First-principles data

r²SCAN+rVV10 with HSE06 band edges gives NiSi₂(111) on Xe(111) (remark: this method failed a lab check: a barrier's change between two metals on one substrate) an n-type SBH of 3.36 eV and a p-type SBH of 3.61 eV.